When a neutral Si vacancy defect (site 1 of 4) in GeSi2N4 in Pm (28 atoms per supercell, pure elements as reference) is calculated with RPBE (remark: doubtful: it includes the strain energy of another functional's geometry), the formation energy is 10.52 eV.

When a neutral Si-on-Cr antisite in CrSi in P213 (32-atom cell, Si-rich) is calculated with r2SCAN (remark: doubtful: it includes the strain energy of another functional's geometry), the formation energy is 0.91 eV.

When a neutral Ti vacancy defect (5-fold site) in BaSrTi2O6 in P4mm (30 atoms per supercell, pure elements as reference) is calculated with PBE, the formation energy is 14.18 eV.

When a neutral Mg vacancy defect in MgCdZnO3 in P-3m1 (48 atoms per supercell, pure elements as reference) is calculated with LDA (remark: doubtful: it includes the strain energy of another functional's geometry), the formation energy is 8.36 eV.

When a neutral Na vacancy defect (4-fold site) in Na3CuO2 in Ibam (24 atoms per supercell, pure elements as reference) is calculated with PET-OMat-S (machine-learned potential), the formation energy is 1.31 eV.

We ran r2SCAN on neutral antisite Sb on the Co sublattice in CoSbS in P2_13 (24 atoms per supercell, pure elements as reference) and found that its formation energy is 3.15 eV.

When a neutral W vacancy defect in WGeSi in C2/m (36 atoms per supercell, pure elements as reference) is calculated with PBEsol, the formation energy is 2.27 eV.

When a neutral P vacancy defect (next to 1 Al and 3 In) in InAl2P3 in P3m1 (24-atom supercell under -2.4% (0001) biaxial strain ({111} of the parent cubic lattice), pure-element chemical potentials) is calculated with PBEsol, the formation energy is 1.78 eV.

We ran SevenNet-l3i5 (machine-learned potential) on a neutral O vacancy (2-fold site) in CdHfO3 in R32 (30-atom cell, from the pure elements) and found that its formation energy is 5.18 eV.

We ran PET-OMat-S (machine-learned potential) on a neutral S vacancy (site 2 of 2) in NiGaS2Br2 in Pmm2 (24-atom cell, from the pure elements) (remark: doubtful: it includes the strain energy of another functional's geometry) and found that its formation energy is 0.55 eV.

When neutral antisite Ge on the Pd sublattice in Heusler LiPd2Ge in Fm-3m (32 atoms per supercell, pure elements as reference) is calculated with PET-OMAD-S (machine-learned potential), the formation energy is 1.46 eV.

We ran PBE on a neutral Se vacancy (site 7 of 7) in W4Se7Te in Pm (24-atom cell, from the pure elements) (remark: doubtful: it includes the strain energy of another functional's geometry) and found that its formation energy is 2.80 eV.

When a neutral B interstitial in TiP-type ZrAs in P63/mmc (32-atom cell, As-rich) is calculated with PET-MAD-S 1.6 (machine-learned potential), the formation energy is 1.71 eV.

We ran r2SCAN on neutral antisite Sb on the In sublattice (site 3 of 4) in ordered InP0.75Sb0.25 in P3m1 (32 atoms per supercell, pure elements as reference) and found that its formation energy is 2.15 eV.

We ran PET-OMat-S (machine-learned potential) on neutral antisite Na on the Ag sublattice in NaAgClBr in R3m (28 atoms per supercell, pure elements as reference) and found that its formation energy is -2.67 eV.

When neutral antisite Se on the W sublattice in NbWSe4 in P-6m2 (-2.4% biaxial (0001) strain, 24-atom supercell, elemental reference states) is calculated with r²SCAN+rVV10, the formation energy is 5.28 eV.